Simulation summary

According to r²SCAN, rhombohedral Sr2Mg3Al [R-3m] has a quadrupole coupling size (Mg) of 1.01 MHz, a highest NQR line (Mg) of 0.298 MHz, a field gradient Vzz (Al) of 1.13 ×10²¹ V/m², a field gradient's asymmetry (Al) of 0.00, a quadrupole coupling size (Al) of 4.02 MHz and a highest NQR line (Al) of 1.21 MHz. At the r²SCAN level, tetragonal VIr3Ga2 [P4/mmm] shows a mean Bader charge (V) of 1.29 e, a mean Bader charge (Ir) of -0.99 e and a mean Bader charge (Ga) of 0.84 e. According to r²SCAN, orthorhombic Ca7SnN6 [Ibam] has an electrons per atom (filled shells, Sn 5s) of 1.0, a band centre from the valence band top (filled shells, Sn 5s) of -8.19 eV, an electrons per atom (filled shells, Sn 5p) of 1.3, a band centre from the valence band top (filled shells, Sn 5p) of -2.86 eV, an electrons per atom (filled shells, N 2p) of 4.7 and a band centre from the valence band top (filled shells, N 2p) of -1.09 eV. At the r2SCAN+U level, AgVO(AsO4) [C2/c] shows a mean Bader charge (Ag) of 0.76 e, a mean Bader charge (V) of 2.26 e, a mean Bader charge (As) of 2.84 e and a mean Bader charge (O) of -1.17 e. According to r²SCAN, cubic Ca8N [Fm-3m] has a log moment slope with log volume of -1.73 and a hydrostatic bulk modulus of 20.3 GPa. At the r²SCAN level, tetragonal HfTiPdCu [P4mm] shows a field gradient Vzz (Cu) of -2.15 ×10²¹ V/m², a field gradient's asymmetry (Cu) of 0.00, a quadrupole coupling size (Cu) of 11.5 MHz and a highest NQR line (Cu) of 5.73 MHz. At the r2SCAN+U level, tetragonal FeClF [P4_2/mmc] shows a formation energy of -1.89 eV per atom. According to r²SCAN, hexagonal LaFe3Si2 [P6_3/mmc] has a plasma frequency of 3.98 eV, a rms Fermi velocity of 4.47 ×10⁵ m/s, a resistivity times mean free path of 15.5 ×10⁻¹⁶ Ω m², a lowest plasma frequency of 3.26 eV, a highest plasma frequency of 4.29 eV and a resistivity times mean free path along best axis of 13.1 ×10⁻¹⁶ Ω m². According to r²SCAN, hexagonal IrAl6Si2 [P-62m] has a resistivity times mean free path along worst axis of 26.1 ×10⁻¹⁶ Ω m². According to r2SCAN+U, rhombohedral LaTiO3 [R-3c] has an electron mass (in the ab plane) of 1.6 m_e and an electron mass (along c) of 1.6 m_e. At the r2SCAN+rVV10 level, Sn2Ge4Te7 [R-3m] shows a density of 6.31 g/cm³, a hydrostatic bulk modulus of 33.3 GPa, a longitudinal sound speed of 2.91 km/s, a transverse sound speed of 1.46 km/s, a mean sound speed of 1.63 km/s and a Debye temperature of 159 K. According to r2SCAN+rVV10, tetragonal BaLaGa [P4/nmm] has a states at the Fermi level of 0.82 per eV per atom.